First-principles data

(1,3-cyclohexadiene)(p-cymene)ruthenium adsorbed on a full inhibitor layer of aniline (bound by aniline → C6H6N* + ½ H2; 1.9 per nm²), less one molecule per cell, on Ru (0001), bare (A = 1.57 nm², P = 10 Pa) was studied in transition-state theory on rev-vdW-DF2//r2SCAN+rVV10 (remark: not checked against measurements; crowded by its periodic images; with estimated vibrations), where its log10(equilibrium coverage) of the molecularly adsorbed species at 250 °C, as a fraction of sites and with reactions neglected equals 0.0.
Within r2SCAN on r2SCAN+rVV10 geometries, one Ar atom in Al2O3 in non-crystalline form (in a ring of 6 Al and 6 O atoms at the bottleneck of a single cell, with a closest contact of 2.45 Å (Ar–Al), centered 1.42 Å from the nearest atom in the unperturbed amorphous structure) (remark: not checked against measurements; a learned potential made the glass; bonds of the glass change) is found to have a permeation energy barrier ΔE_perm (top of the easiest pathway through the glass, with the free gas as zero) of 4.83 eV.
The reaction C6H6N* + H2O → aniline + OH* at a full inhibitor layer of aniline (bound by aniline → C6H6N* + ½ H2; 2.0 per nm²) on bare W(110) (1.48 nm² cell) was studied in r2SCAN+rVV10 (remark: this method missed its lab check on layers' densities and losses; a higher saddle may lie on the way; the saddle covers only part of the step; the top comes before the co-reactant splits), where its transition-state energy relative to the separated reactants equals -0.10 eV.
Randomly placed Al vacancies in Al3Zr (I4/mmm) (D023 structure, 2.9 per 100 lattice sites, or 4% of the Al sites) was studied in PBEsol, where its D_calc equals 4.13 g cm⁻³ and its volume change relative to the perfect crystal with the same number of lattice sites (uncertainty at least 0.5 percentage points) equals -0.5 %.
CoMo2B2 (Immm, orthorhombic) (relaxed using the r2SCAN functional, a the shortest axis and c the longest) was studied in LAK, where its Sharvin conductance per unit area through the (111) plane equals 0.747 ×10¹⁵ S/m².
An O atom (bonded to 3 In and 1 Ga; to 2 In and 1 Ga without the defect; 2.71 Å from the defect) at interstitial H (charge -1; as a hydroxyl; nearest metals Ga at 2.5 Å, Ga at 2.6 Å, In at 2.7 Å, In at 2.7 Å and In at 2.8 Å) in amorphous In-Ga-Zn oxide (In:Ga:Zn = 2:1:1) was studied in r2SCAN (remark: such values missed their lab check; a learned potential made the glass; metals trap two of the electrons, and in HSE06 such forms are almost never as stable as charge +1; includes a lasting rearrangement of the glass), where its C_Q(¹⁷O) equals -2.17 MHz and its η (EFG) equals 0.27.
The Bi_C defect in 4H-SiC (4H polytype, C(h) site, q = +1, no phonon-carrier scattering, defect concentration 1×10²⁰ cm⁻³, T = 300 K, RTA) was studied in r2SCAN + T-matrix and Boltzmann transport (remark: this method missed its lab check on dopants that give free carriers; the defect's scattering is probably a little low), where its upper cutoff frequency for 50% of the cumulative phonon thermal conductivity equals 5.8 THz and its phonon mean free path Λ corresponding to a normalized cumulative thermal conductivity of 50% equals 100 nm.
Within ωB97M-V//ωB97X-D3(BJ), the silylation channel of the gas-phase TiBr4 + Si2Cl6 reaction leading to Ti(SiCl3)Br3 + SiBrCl3 (remark: not checked against measurements) is found to have a heat of reaction ΔH at 298 K of 55.9 kJ/mol, a ΔG_rxn (100 °C, 1 bar) of 51.0 kJ/mol, a ΔG_rxn (200 °C, 1 bar) of 49.8 kJ/mol, a ΔG_rxn (300 °C, 1 bar) of 48.6 kJ/mol and a ΔG_rxn (400 °C, 1 bar) of 47.5 kJ/mol.
Nb–O bond cleavage in NbO(OH)2-ONbO(OH)2 (a cluster model of Nb2O5) by F⁻ in aqueous solution (3 added explicit waters, c(etchant) = 1 mol/L, via initial addition of the new group to the metal) was studied in LC-ωPBE-D3(BJ)/SMD//B3LYP-D4 (remark: this method missed its lab check; the change with temperature is unreliable; the metal has fewer neighbors than in many solids, so may react far more easily than its film; the metal may hold too few waters; ωB97M-V's barriers on metals are below measured ones; forms with a further bridge, which can be much lower, were left out), where its log10(k_Eyring/s⁻¹) per bond at 80 °C with 1 mol/L etchant equals 5.1.
CHNH2(ads) on Al3Sc(111) with Al/Sc termination was studied in RPBE//rev-vdW-DF2 (remark: the same calculation in rev-vdW-DF2 missed its lab check), where its formation energy referenced to gas-phase CH4, NH3 and H2 equals 1.44 eV.
An O atom (neighbours Zn at 1.90 Å (which has 4 O), Zn at 2.01 Å (5 O), In at 2.10 Å (5 O)) in amorphous In-Zn oxide (In:Zn = 1:2) (defect-free, quenched sample 1) was studied in r2SCAN ΔSCF (remark: not checked against measurements; a learned potential made the glass), where its ΔBE(O 1s) relative to the O mean in the defect-free film equals -0.41 eV.
CH3NHCHCH2/Rh(111) was studied in optB88-vdW//rev-vdW-DF2 (remark: the same calculation in rev-vdW-DF2 missed its lab check on binding energies), where its adsorption Gibbs free energy ΔG_ads(T, p) at T = 200 °C and p = 10 Pa, harmonic approximation equals -0.55 eV, its adsorption Gibbs free energy ΔG_ads(T, p) at T = 300 °C and p = 10 Pa, harmonic approximation equals -0.26 eV and its adsorption Gibbs free energy ΔG_ads(T, p) at T = 400 °C and p = 10 Pa, harmonic approximation equals 0.02 eV.
Within PBEsol, Be-doped rock-salt MgO (4 Be replacing Mg in 16 formula units) (one quasi-random atomic arrangement, (111) film strained +1% along both in-plane directions, symmetry P1, pseudo-cubic axes a, b, c from shortest to longest) (remark: not checked against measurements; for one orientation of the dopants) is found to have a cell parameter a of 4.187 angstrom, a b-axis lattice constant of 4.195 angstrom, a c-axis lattice constant of 4.219 angstrom, a volume per formula unit of 18.50 Å³ and a maximum deviation from 90° of the angles between lattice vectors of 2.0 degrees.
Within transition-state theory on rev-vdW-DF2//r2SCAN+rVV10 (no better than guessing on published processes), the initial uptake of HfCl4 after the inhibitor acetic acid (100 Pa; a full layer wherever it stays) on TiN(111), with a full layer of O in the places of the next N, and H on one O in three versus amorphous SiO2 with 4.1 OH per nm² (precursor at 10 Pa) (remark: this method missed its lab check on sticking probabilities; first steps on ideal surfaces, not a film's selectivity; one patch of a glass that a learned potential made; the slab has a lower form; this approach missed its lab check on selectivity; uptake on SiO2 may be too low; uptake on oxidised TiN is rough) is found to have a log₁₀ of the uptake selectivity ratio, oxidized TiN over SiO2, at 150 °C of 5.4.
Within ωB97X-D3(BJ), the product complex of the gas-phase abstraction TiCl4 + CH3 → TiCl3 + CH3Cl (doublet) is found to have a ΔS(298 K, 1 bar) relative to separated reactants of -107.7 J/(mol K), a total Hirshfeld charge of the reactant 1 fragment of -0.19 e and a Nα − Nβ on the first reactant fragment of 0.99.
Within PBEsol, the band of the O-H stretch of OH bonded to Hf and Si (one mode per cell) at the reacting site after the step O-H* + Hf(OMe)4 → O-Hf(OMe)3* + MeOH on Q³ α-cristobalite SiO2(101) surface (4.9 SiOH nm⁻²) (in-plane cell area of 1.6 nm²) (remark: not checked against measurements; the product may have lower forms) is found to have an IR intensity per cell from the dynamic dipole normal to the surface of 51 km/mol.